bare Ru(0001) vs. hydroxylated monoclinic ZrO<sub>2</sub>(-111) (4.5 bridging OH nm⁻²), initial uptake of bis(ethylcyclopentadienyl)ruthenium after the inhibitor butanal (100 Pa; a layer with a one-molecule gap in each cell wherever it stays), P<sub>prec</sub> = 10 Pa by transition-state theory on r2SCAN+rVV10 (no better than guessing on published processes) (remark: this method missed its lab check on sticking probabilities; first steps on ideal surfaces, not a film's selectivity; this approach missed its lab check on selectivity; uptake on Ru(0001) may be too high; uptake on ZrO2 is rough) → log10 of the uptake rate on Ru(0001) over that on ZrO2 (150 °C) 22.4, log10 of the uptake rate on Ru(0001) over that on ZrO2 (250 °C) 13.8, log10 of the uptake rate on Ru(0001) over that on ZrO2 (350 °C) 12.5